DFT results

| Crystal | Space group | Case | Theory | Remark | Result |
|---|---|---|---|---|---|
| Fe2AlO4 spinel | Fd-3m | - | DFT (PBEsol) | doubtful | density of states within about 0.4 eV of the Fermi level 0.456 states/eV per atom; spin polarisation near the Fermi level -65.21 % |
| InGaTe2 | R-3m | Cd substituting for In, 1 in 7 | DFT (PBEsol) | - | density of states within about 0.4 eV of the Fermi level 0.400 states/eV per atom |
| TaRu3 | Pm-3m | neutral Ru vacancy, 32-atom cell | DFT (PBE) | - | density of states within about 0.4 eV of the Fermi level 1.073 states/eV per atom |
| W2MoReSe8 | Pmm2 | Cl incorporated on the Se sublattice (ClSe) (site 1 of 4), 1 out of 16 | vdW-DF | - | density of states within about 0.4 eV of the Fermi level 0.381 states/eV per atom |
| ordered Ta0.5Nb0.5C | P4/mmm | Cr incorporated on the Nb sublattice (CrNb), 1 out of 8 | vdW-DF-cx | - | density of states within about 0.4 eV of the Fermi level 0.371 states/eV per atom; spin polarisation near the Fermi level 8.05 %; net spin moment of the cell 1.567 μB; largest spin moment on one atom 1.822 μB |
| TiAu4 | C2/m | - | DFT (PBE) | doubtful | density of states within about 0.4 eV of the Fermi level 0.487 states/eV per atom |
| ZrTa2C3 | P-3m1 | - | SCAN | - | density of states within about 0.4 eV of the Fermi level 0.278 states/eV per atom |
| MoTaS4 | P-6m2 | neutral interstitial Ta (Ta_i), supercell of 24 atoms | r2SCAN meta-GGA | doubtful: the average over energy may be far from the value at the Fermi level itself, and can even change the other way | density of states within about 0.4 eV of the Fermi level 0.267 states/eV per atom |
| ordered W0.5Mo0.5Si2 | Cmmm | neutral W vacancy defect (VW), supercell of 36 atoms | DFT (PBEsol) | - | density of states within about 0.4 eV of the Fermi level 0.126 states/eV per atom |
| Hf2CN | R-3m | P substituting for C, 25% P | DFT (PBEsol) | - | density of states within about 0.4 eV of the Fermi level 0.248 states/eV per atom |
| MoSi4C5 | P3m1 | B incorporated on the Si sublattice (BSi) (site 4 of 4), 1 out of 16 | GFN1-xTB (tight binding) | - | density of states within about 0.4 eV of the Fermi level 0.307 states/eV per atom |
| Au3Ag3Sn2 | Amm2 | In incorporated on the Au sublattice (InAu) (site 2 of 2), 1 out of 12 | AM05 | doubtful | density of states within about 0.4 eV of the Fermi level 0.327 states/eV per atom |
| CSi7 | Amm2 | - | DFT (PBE) | - | density of states within about 0.4 eV of the Fermi level 0.111 states/eV per atom |
| Ni3Sn-type Mg0.75Cd0.25 | - | - | DFT (PBE) | doubtful | density of states within about 0.4 eV of the Fermi level 0.332 states/eV per atom |
| Sr2TiFeO6 | P4/mmm | In incorporated on the Ti sublattice (InTi), 1 out of 4 | DFT (PBEsol) | - | density of states within about 0.4 eV of the Fermi level 0.119 states/eV per atom; spin polarisation near the Fermi level -32.32 %; net spin moment of the cell 13.93 μB; largest spin moment on one atom 2.559 μB |
| CoFe2O4 | Fd-3m | - | r2SCAN meta-GGA | - | density of states within about 0.4 eV of the Fermi level 0.953 states/eV per atom; spin polarisation near the Fermi level 11.26 %; largest spin moment on one atom 3.133 μB |